Calculated properties

formula  symmetry  system  theory  remark  average volume per atom [Å3/atom]
Ga$_3$BNSb$_3$  Amm2, orthorhombic  -  r²SCAN  -  21
Ta$_4$Pt  I4/m, tetragonal  -  GGA-PBEsol  -  17
Ge5Si3  R3m  -  MS0  -  21
Mo$_2$Si  I4/mcm, tetragonal  -  HISS  -  14
GaAl$_2$PAs$_2$  I$\bar{4}$m2, tetragonal  +1.2% (001) biaxial strain  GGA-PBEsol  -  22
MgHg$_4$SeTe$_4$  Imm2, orthorhombic  -  r²SCAN  -  34
Hg$_2$Ge$_2$P$_3$Sb  C2, monoclinic  -  GGA-PBEsol  -  24
pseudocubic Si$_3$P$_4$  P$\bar{4}$3m, cubic  -1.5% (110) biaxial strain  r²SCAN  -  18
Pt$_2$CuAl$_5$  Pm, monoclinic  -  MACE-MPA-0 (machine-learned potential)  doubtful: it relaxed to a cell whose proportions differ from the given one's by over 8%  15
BrCl  Cmcm, orthorhombic  +1% (100) biaxial strain  PBEsol+D4  doubtful: it relaxed to a cell whose proportions differ from the given one's by over 8%  28
NiCoS2  P-4m2  +1% uniaxial strain along [100]  r²SCAN+rVV10  -  16
LaAgZn$_2$  Fm$\bar{3}$m, cubic  -  optB88-vdW  -  20